compound & space group & case & functional & remark & result \\
\hline
InN & P6$_3$mc & single N vacancy at the (0001) deformation fault (I2), net charge +1 e & PBEsol on r2SCAN geometries & not checked against measurements & dopant segregation energy at the site closest to the fault plane, taken from the side of the polar fault with the lower dopant energy, negative values meaning segregation is favored 0.061 eV; dopant segregation energy at the most favorable site near the fault, taken from the side of the polar fault with the lower dopant energy, negative values meaning segregation is favored 0.014 eV \\
CHCCHC adsorbed on the Rh(111) surface & - & - & rev-vdW-DF2 & this method missed its lab check & formation energy with CH$_4$(g) and H$_2$(g) as reference states 4.37 eV \\
HCl adsorbed on clean Si(100)-(2×2), primitive cell, buckled dimers & - & molecular adsorbate, areal density 0.85 nm⁻² & r2SCAN+rVV10 & at best metastable, as a reacted form is lower in r2SCAN+rVV10 & shortest bond length between an Cl atom of the adsorbate and an Si atom of the surface 2.74 Å; largest change in Cl-H bond length on adsorption 0.043 Å \\
zincblende AlAs & F-43m & Mg interstitial, charge state +2, free-carrier scattering neglected & r2SCAN + T-matrix and Boltzmann transport & this method missed its lab check on dopants that give free carriers; the defect's scattering is probably a little low & defect density required to reduce the lattice thermal conductivity by 10% at 300 K 6.7e+18 cm^-3; defect density required to reduce the lattice thermal conductivity by 50% at 300 K 1.1e+20 cm^-3 \\
freestanding (111)-oriented monoclinic Hf$_{0.5}$Zr$_{0.5}$O$_2$ (P21/c) thin film with a thickness of 8 cation layers & - & alternating Hf/Zr planes, optimized in-plane lattice constants, areas from the as-cut cell, no adsorbates & r2SCAN+rVV10 & not checked against measurements & distance between cation planes 1 and 2, counting from the side with the higher vacuum potential 2.837 Å; distance between cation planes 2 and 3, counting from the side with the higher vacuum potential 2.850 Å; distance between cation planes 3 and 4, counting from the side with the higher vacuum potential 2.848 Å; distance between cation planes 4 and 5, counting from the side with the higher vacuum potential 2.847 Å; distance between cation planes 5 and 6, counting from the side with the higher vacuum potential 2.849 Å; distance between cation planes 6 and 7, counting from the side with the higher vacuum potential 2.850 Å \\
adsorbate-free Mo(110) & - & intact adsorbed HCOOH, 0.89 nm⁻² coverage & r2SCAN on r2SCAN+rVV10 geometries & - & WF after adsorption 4.22 eV \\
amorphous Ga2O3 & - & Ga atom (bonded to 5 O; 2.51 Å from the defect) at interstitial H (charge -1; as a hydroxyl; nearest metals Ga at 2.5 Å, Ga at 2.5 Å, Ga at 2.8 Å, Ga at 3.0 Å and Ga at 3.0 Å) & r²SCAN & such values missed their lab check; a learned potential made the glass; metals trap two of the electrons, and in HSE06 such forms are almost never as stable as charge +1; includes a lasting rearrangement of the glass & nuclear quadrupole coupling constant C_Q of ⁷¹Ga -19.3 MHz; electric field gradient asymmetry parameter 0.87 \\
near-interface hydrogen interstitial in a-HfO$_2$/ML-MoS$_2$ & - & 0.2 Å from interface 1 in a-HfO$_2$, bonded to 1 O for q = +1 and to 1 Hf for q = -1 & TASK & one site in one model; one charge is only metastable; the same calculation in HSE06 missed its lab check & ε(+1/-1) − E$_{VBM}$ (monolayer MoS$_2$) 2.59 eV \\
zincblende AlSb & - & Ge substitutional on Al & r2SCAN+rVV10 & - & unpaired-electron count n$_{unp}$ at a net charge of +1 0.0; unpaired-electron count n$_{unp}$ at a net charge of 0 1; unpaired-electron count n$_{unp}$ at a net charge of -1 0.0 \\
α-cristobalite SiO$_2$(101) with 4.9 Q³ silanols/nm² & - & Mo atom (in Cl2HMoO2; bonded to 2 O and 2 Cl, and to O of the surface) of the adsorbed product of the step O-MoOCl3* + H2O → O-MoOCl2(OH)* + HCl (earlier: MoOCl4 binds at O-H and loses Cl as HCl), 0.61 nm⁻² coverage & HSE06 ΔSCF on r2SCAN+rVV10 geometries & its lab check passed, but had no case like this; its calibration, in a metal, may not carry over; the product may have lower forms; less sure, as electrons probably drifted into a level that the hole pulls down; functionals disagree widely; less sure for a transition metal in a compound & Mo 3d5/2 core-level binding energy (CLBE, from the surface's pre-adsorption vacuum level, aligned to one measured peak) 239.90 eV \\
zincblende AlP & - & Ga substitutional on Al, 1e20 neutral defects per cm³ at 300 K, in the relaxation time approximation & PBEsol (partly with r2SCAN force constants) + T-matrix and Boltzmann transport & the same calculation in r2SCAN missed its lab check & frequency up to which the spectral thermal conductivity integrates to 50% of κ$_{lat}$ 2.2 THz; phonon mean free path Λ corresponding to a normalized cumulative thermal conductivity of 50% 230 nm \\
the reaction Ta(NH2)I4* → Ta(NH)I4* + H* on N-terminated ε-TaN(10-11) & - & - & optB88-vdW//rev-vdW-DF2 & this method puts whole depositions too far uphill & reaction energy with each species adsorbed separately -1.03 eV \\